DFT results

Calculations on orthorhombic HfNbO8Ta2 (Imm2) (+0.8% biaxial strain in the (100) plane) with PBE yield an electronic density of states near the Fermi level (within about 0.4 eV) of 0.381 states/eV per atom, an elastic strain energy of 2.359 meV/atom and an average of the two in-plane principal stresses (tension taken as positive) of 3.934 GPa.